AlN$_2$Sc (space group Pmc2$_1$) was studied in r²SCAN, where its ⟨q$_{Bader}$⟩(Sc) equals 1.89 e, its ⟨q$_{Bader}$⟩(Al) equals 2.48 e and its ⟨q$_{Bader}$⟩(N) equals -2.18 e.